First-principles data

hexagonal close-packed elemental thallium, under an applied pressure of 0.5 GPa
functional: r²SCAN
calculated VBM–CBM gap: 0.00 eV
experiment: Tl (P63/mmc) at ambient pressure: band gap = 0 eV (a metal, no gap)